compound  symmetry  method  calculated band gap energy Eg of the free-standing monolayer [eV]
orthorhombic SnSe  Pnma, #62  HSE06  1.62